IrRu3O8 (Immm) / r2SCAN meta-GGA / mean distance from Ir to its 6 nearest neighbours 1.976 Å
IrRh3P8 (P1) / HSE06 hybrid DFT / mean distance from Ir to its 6 nearest neighbours 2.356 Å